Computed values

actinium bromide (R-3c, #167) by r2SCAN => interband spacing to the next-higher band at the electron band edge 0.30 eV, minimum splitting between the top two valence bands near the VBM 0.00 eV, effective hole mass mh* along the direction of smallest mass 4.56 m_e, mh* along the heaviest direction 5.80 m_e, magnitude of the exchange splitting of the valence band edge 0.00 eV, splitting between the top two valence bands at the VBM 0.07 eV
Ag2ZnSiO4 (Pc, #7) by r2SCAN => interband spacing to the next-higher band at the electron band edge 3.45 eV, minimum splitting between the top two valence bands near the VBM 0.00 eV, effective hole mass mh* along the direction of smallest mass 2.34 m_e, mh* along the heaviest direction 12.62 m_e, magnitude of the exchange splitting of the valence band edge 0.00 eV, splitting between the top two valence bands at the VBM 0.05 eV
Ca2OCl2 (P21/c, #14) by r2SCAN => interband spacing to the next-higher band at the electron band edge 0.80 eV, minimum splitting between the top two valence bands near the VBM 0.00 eV, effective hole mass mh* along the direction of smallest mass 3.30 m_e, mh* along the heaviest direction 20.84 m_e, magnitude of the exchange splitting of the valence band edge 0.00 eV, splitting between the top two valence bands at the VBM 0.01 eV
Na4TeO5 (P-1, #2) by r2SCAN => interband spacing to the next-higher band at the electron band edge 1.97 eV, minimum splitting between the top two valence bands near the VBM 0.00 eV, effective hole mass mh* along the direction of smallest mass 11.97 m_e, mh* along the heaviest direction 36.67 m_e, magnitude of the exchange splitting of the valence band edge 0.00 eV, splitting between the top two valence bands at the VBM 0.11 eV
Bi2CoMnO6 (C2/c, #15) by r2SCAN+U => interband spacing to the next-higher band at the electron band edge 0.72 eV, minimum splitting between the top two valence bands near the VBM 0.00 eV, effective hole mass mh* along the direction of smallest mass 2.39 m_e, mh* along the heaviest direction 5.81 m_e, magnitude of the exchange splitting of the valence band edge 0.06 eV, splitting between the top two valence bands at the VBM 0.14 eV
Tl2NiMnO6 (R3, #146) by r2SCAN+U => interband spacing to the next-higher band at the electron band edge 2.11 eV, minimum splitting between the top two valence bands near the VBM 0.00 eV, effective hole mass mh* along the direction of smallest mass 2.87 m_e, mh* along the heaviest direction 8.36 m_e, magnitude of the exchange splitting of the valence band edge 0.33 eV, splitting between the top two valence bands at the VBM 0.12 eV
Ba2ZnS3 (Pnma, #62) by r2SCAN => interband spacing to the next-higher band at the electron band edge 0.35 eV, minimum splitting between the top two valence bands near the VBM 0.00 eV, effective hole mass mh* along the direction of smallest mass 1.03 m_e, mh* along the heaviest direction 3.41 m_e, magnitude of the exchange splitting of the valence band edge 0.00 eV, splitting between the top two valence bands at the VBM 0.04 eV
Sr2CdH4F2 (I4/mmm, #139) by r2SCAN => interband spacing to the next-higher band at the electron band edge 1.70 eV, minimum splitting between the top two valence bands near the VBM 2.87 eV, effective hole mass mh* along the direction of smallest mass 0.47 m_e, mh* along the heaviest direction 24.1 m_e, magnitude of the exchange splitting of the valence band edge 0.00 eV
Ti3SnO8 (P-4m2, #115) by a calculation of effective masses (r2SCAN on HSE06's structure, without spin-orbit coupling) => interband spacing to the next-higher band at the electron band edge 0.33 eV, minimum splitting between the top two valence bands near the VBM 0.00 eV, effective hole mass mh* along the direction of smallest mass 3.43 m_e, mh* along the heaviest direction 3.62 m_e, magnitude of the exchange splitting of the valence band edge 0.00 eV, splitting between the top two valence bands at the VBM 0.10 eV
Sn4Ge4SeS7 (P21, #4) by r2SCAN => interband spacing to the next-higher band at the electron band edge 0.09 eV, minimum splitting between the top two valence bands near the VBM 0.22 eV, effective hole mass mh* along the direction of smallest mass 0.25 m_e, mh* along the heaviest direction 2.06 m_e, magnitude of the exchange splitting of the valence band edge 0.00 eV, splitting between the top two valence bands at the VBM 0.57 eV
Ti3GeO8 (P-4m2, #115) by a calculation of effective masses (r2SCAN on HSE06's structure, without spin-orbit coupling) => interband spacing to the next-higher band at the electron band edge 0.24 eV, minimum splitting between the top two valence bands near the VBM 0.31 eV, effective hole mass mh* along the direction of smallest mass 1.41 m_e, mh* along the heaviest direction 3.03 m_e, magnitude of the exchange splitting of the valence band edge 0.00 eV, splitting between the top two valence bands at the VBM 0.41 eV
Zn3In2F8 (C2/m, #12) by r2SCAN+rVV10 => interband spacing to the next-higher band at the electron band edge 1.18 eV, minimum splitting between the top two valence bands near the VBM 1.15 eV, effective hole mass mh* along the direction of smallest mass 1.19 m_e, mh* along the heaviest direction 5.84 m_e, magnitude of the exchange splitting of the valence band edge 0.00 eV, splitting between the top two valence bands at the VBM 1.81 eV